Simulation summary

A freestanding 2.27-nm-thick (110)-oriented thin film of MoSi2 (molybdenum disilicide) (#139) (10 atomic layers thick, [1-10] transport direction, T = 300 K) was studied in RPBE on rescaled r2SCAN geometries (remark: not checked against measurements), where its ballistic conductance per unit width equals 7.82 G₀/nm, its ballistic conductance per unit cross-sectional area equals 0.265 ×10¹⁵ S/m², its bulk-normalized ballistic conductance per area equals 2.29 and its conductivity normalised by its bulk value at the same constant τ equals 1.39.

A freestanding 1.78-nm-thick (10-10)-oriented thin film of Ti (titanium) (#194) (14 atomic planes, top and bottom Ti-terminated and truncated 0.85 Å above the next plane, [1-210] transport at 300 K) was studied in RPBE on rescaled r2SCAN geometries (remark: not checked against measurements; functionals differ widely on its moments), where its ballistic conductance per unit width equals 14.5 G₀/nm, its ballistic conductance per unit cross-sectional area equals 0.623 ×10¹⁵ S/m², its bulk-normalized ballistic conductance per area equals 1.01, its conductivity normalised by its bulk value at the same constant τ equals 0.848 and its majority-spin ballistic conductance fraction G_maj/(G_maj + G_min) equals 56 %.

Within PBEsol on rescaled r2SCAN geometries, a freestanding 0.48-nm-thick (110)-oriented thin film of ZrSi2 (zirconium disilicide) (#63) (8 atomic planes, both surfaces truncated at the Si plane 0.37 Å above the next Si plane, current in the [001] direction at 300 K) (remark: not checked against measurements; partly reconstructed from the ideal cut) is found to have a ballistic conductance per unit width of 3.06 G₀/nm, a ballistic conductance per unit cross-sectional area of 0.501 ×10¹⁵ S/m², a bulk-normalized ballistic conductance per area of 1.33 and a conductivity normalised by its bulk value at the same constant τ of 1.07.

Within DFT (r2SCAN), a freestanding 1.17-nm-thick (10-10)-oriented thin film of Al3Pt2 (#164) (10-atomic-layer slab, Al termination on both surfaces, 300 K, current ∥ [0001]) (remark: not checked against measurements) is found to have a G_ball/W (ΔE_F = -0.2 eV) of 3.04 G₀/nm, a G_ball/W (ΔE_F = -0.1 eV) of 3.16 G₀/nm, a G_ball/W (ΔE_F = +0.1 eV) of 3.49 G₀/nm and a G_ball/W (ΔE_F = +0.2 eV) of 3.50 G₀/nm.

Within RPBE on rescaled r2SCAN geometries, a freestanding 1.2-nm-thick (10-10)-oriented thin film of Al3Ir (#194) (10-atomic-layer slab, Al termination on both surfaces, 300 K, current ∥ [0001]) (remark: not checked against measurements; partly reconstructed from the ideal cut) is found to have a ballistic conductance per unit width of 2.68 G₀/nm, a ballistic conductance per unit cross-sectional area of 0.171 ×10¹⁵ S/m², a bulk-normalized ballistic conductance per area of 0.454 and a conductivity normalised by its bulk value at the same constant τ of 0.230.

Within PBEsol + non-self-consistent spin-orbit coupling on rescaled r2SCAN geometries, a freestanding 3.01-nm-thick (11-20)-oriented thin film of Os (osmium) (#194) (22 atomic layers thick, [0001] transport direction, T = 300 K) (remark: not checked against measurements; functionals differ widely on its moments) is found to have a ballistic conductance per unit width of 32.2 G₀/nm, a ballistic conductance per unit cross-sectional area of 0.829 ×10¹⁵ S/m², a bulk-normalized ballistic conductance per area of 0.595 and a conductivity normalised by its bulk value at the same constant τ of 0.378.

Within RPBE on rescaled r2SCAN geometries, a free-standing 1.91 nm thick (10-10) film of Re (P63/mmc) (16 atomic layers, both faces Re-terminated and cut 0.80 Å above the next layer, 300 K, current along [1-210]) (remark: not checked against measurements) is found to have a G_ball/W (ΔE_F = -0.2 eV) of 26.1 G₀/nm, a G_ball/W (ΔE_F = -0.1 eV) of 25.9 G₀/nm, a G_ball/W (ΔE_F = +0.1 eV) of 25.4 G₀/nm and a G_ball/W (ΔE_F = +0.2 eV) of 25.8 G₀/nm.

A freestanding 0.69-nm-thick (100)-oriented thin film of NbAs (niobium arsenide) (#109) (thickness: 4 atomic layers, top-side adsorbate: ordered F at 2.4 atoms/nm², temperature: 300 K, transport direction: [001]) was studied in DFT (r2SCAN) (remark: not checked against measurements; a slightly lower magnetic state may exist), where its G_ball/W (ΔE_F = -0.2 eV) equals 0.914 G₀/nm, its G_ball/W (ΔE_F = -0.1 eV) equals 1.54 G₀/nm, its G_ball/W (ΔE_F = +0.1 eV) equals 1.70 G₀/nm and its G_ball/W (ΔE_F = +0.2 eV) equals 1.56 G₀/nm.

A freestanding 1.14-nm-thick (110)-oriented thin film of WSi2 (tungsten disilicide) (#139) (thickness: 5 atomic layers, top-side adsorbate: ordered Cl at 5.6 atoms/nm², temperature: 300 K, transport direction: [1-1-1]) was studied in PBEsol on rescaled r2SCAN geometries (remark: not checked against measurements), where its G_ball/W (ΔE_F = -0.2 eV) equals 6.19 G₀/nm, its G_ball/W (ΔE_F = -0.1 eV) equals 7.05 G₀/nm, its G_ball/W (ΔE_F = +0.1 eV) equals 6.21 G₀/nm and its G_ball/W (ΔE_F = +0.2 eV) equals 5.63 G₀/nm.

A freestanding 1.84-nm-thick (110)-oriented thin film of Ni (nickel) (#225) (15 atomic layers thick, [1-10] transport direction, T = 300 K) was studied in RPBE on rescaled PBEsol geometries (remark: not checked against measurements), where its G_ball/W (ΔE_F = -0.2 eV) equals 32.0 G₀/nm, its G_ball/W (ΔE_F = -0.1 eV) equals 33.8 G₀/nm, its G_ball/W (ΔE_F = +0.1 eV) equals 37.9 G₀/nm and its G_ball/W (ΔE_F = +0.2 eV) equals 35.3 G₀/nm.

Within PBEsol + non-self-consistent spin-orbit coupling on rescaled r2SCAN geometries, a freestanding 1.69-nm-thick (111)-oriented thin film of HfN (hafnium mononitride) (#225) (13-atomic-layer slab, Hf termination on both surfaces, 300 K, current ∥ [10-1]) (remark: not checked against measurements; functionals differ widely on its moments) is found to have a ballistic conductance per unit width of 16.7 G₀/nm, a ballistic conductance per unit cross-sectional area of 0.770 ×10¹⁵ S/m², a bulk-normalized ballistic conductance per area of 0.671 and a conductivity normalised by its bulk value at the same constant τ of 0.307.

Within PBEsol on rescaled r2SCAN geometries, a freestanding 1.24-nm-thick (10-10)-oriented thin film of Ta2N (ditantalum nitride) (#164) (14 atomic planes, both surfaces truncated at the Ta plane 0.89 Å above the next Ta plane, current in the [0001] direction at 300 K) (remark: not checked against measurements; functionals differ widely on its moments) is found to have a G_ball/W (ΔE_F = -0.2 eV) of 9.31 G₀/nm, a G_ball/W (ΔE_F = -0.1 eV) of 10.3 G₀/nm, a G_ball/W (ΔE_F = +0.1 eV) of 11.4 G₀/nm and a G_ball/W (ΔE_F = +0.2 eV) of 10.6 G₀/nm.

A freestanding 1.91-nm-thick (001)-oriented thin film of RhSi (rhodium silicide) (#62) ([010] transport at 300 K, 24 atomic layers, two Si-terminated surfaces with an as-cut outer Si–Rh interlayer distance of 0.93 Å) was studied in PBEsol + non-self-consistent spin-orbit coupling on rescaled r2SCAN geometries (remark: not checked against measurements), where its ballistic conductance per unit width equals 9.79 G₀/nm, its ballistic conductance per unit cross-sectional area equals 0.398 ×10¹⁵ S/m², its bulk-normalized ballistic conductance per area equals 1.06 and its conductivity normalised by its bulk value at the same constant τ equals 0.980.

Within DFT (r2SCAN), a free-standing 1.3 nm thick (110) film of Al3Sc (Pm-3m) (9 atomic layers, both faces Al-terminated, with 4.2 N atoms/nm² adsorbed in an ordered layer on the top face, 300 K, current along [001]) (remark: not checked against measurements) is found to have a ballistic conductance per unit width of 7.89 G₀/nm, a ballistic conductance per unit cross-sectional area of 0.470 ×10¹⁵ S/m², a bulk-normalized ballistic conductance per area of 0.809, a conductivity normalised by its bulk value at the same constant τ of 0.513 and a fraction of the adsorbate-free film's ballistic conductance along the same lattice direction of 0.762.

Within PBEsol + non-self-consistent spin-orbit coupling on rescaled r2SCAN geometries, a freestanding 3.02-nm-thick (0001)-oriented thin film of MoP (molybdenum phosphide) (#187) (conduction along [1-100] at 300 K, ordered array of 5.5 oxygen adatoms per nm² on the upper face of 19 atomic layers ending in molybdenum on both sides) (remark: not checked against measurements) is found to have a ballistic conductance per unit width of 22.1 G₀/nm, a ballistic conductance per unit cross-sectional area of 0.570 ×10¹⁵ S/m², a bulk-normalized ballistic conductance per area of 0.920, a conductivity normalised by its bulk value at the same constant τ of 0.641 and a fraction of the adsorbate-free film's ballistic conductance along the same lattice direction of 0.917.

A freestanding 1.88-nm-thick (110)-oriented thin film of PtAl2 (platinum dialuminide) (#225) (9 atomic layers thick, [1-10] transport direction, T = 300 K) was studied in DFT (r2SCAN) (remark: not checked against measurements), where its G_ball/W (ΔE_F = -0.2 eV) equals 16.5 G₀/nm, its G_ball/W (ΔE_F = -0.1 eV) equals 16.2 G₀/nm, its G_ball/W (ΔE_F = +0.1 eV) equals 15.9 G₀/nm and its G_ball/W (ΔE_F = +0.2 eV) equals 17.3 G₀/nm.